- H<sub>4</sub>Li<sub>2</sub>Na<sub>2</sub>Pd in I4/mmm, no. 139: r²SCAN ρ(300 K) 32 μΩ-cm